DFT results

A film, in (001) orientation, of Ni$_4$SrP$_2$ (with a thickness of about 9 Å, orientation given in the ordered crystal's own axes) was studied in N12, where its D(E) averaged from about 0.2 eV below to about 0.2 eV above E$_F$ equals 0.901 states/eV per atom.

Within r2SCAN, a Ga$_2$AuPd$_2$(100) slab (P4/mbm, #127) (7.1 Å thick) (remark: doubtful) is found to have a D(E) averaged from about 0.2 eV below to about 0.2 eV above E$_F$ of 0.447 states/eV per atom.